| Compound | Space group | Functional | Remark | Maximum zone-center phonon frequency (no LO-TO splitting) [cm⁻¹] |
|---|---|---|---|---|
| WCu3As2 | P-4m2, tetragonal | r2SCAN | without LO-TO splitting | 248 |